Calculated properties

O vacancy with added H and F near the interface of monoclinic HfO2(001) on amorphous SiO2, 0.2 Å from interface 1 in m-HfO2 | HSE06 (remark: one site in one model; the defect moves or rebonds away from this site; includes a wider rearrangement of the stack; not checked against measurements) | passivation reaction energy (negative if exothermic) exchanging atoms with H2 molecules and F2 molecules (Fermi level at mid-gap of monoclinic HfO2): -2.96 eV | passivation reaction energy (negative if exothermic) from HF (Fermi level at mid-gap of monoclinic HfO2): -0.05 eV
regular Si-Si bond with added H and F near the interface of SiO2 on Si(001) (model 3), in the silicon, 1.6 Å away from interface 1 | HSE06 (remark: one site in one model; its depth differs with its charge; not checked against measurements) | ΔE_rxn for passivation against H2 and F2 molecules at a mid-gap EF of Si (negative exothermic): -3.66 eV | passivation reaction energy (negative if exothermic) from HF (Fermi level at mid-gap of Si): -0.76 eV